{"formula": "Ag₂MnCO₂F₆", "sg": "C2/m", "xc": "r²SCAN", "calculated E_g [eV]": 1.78}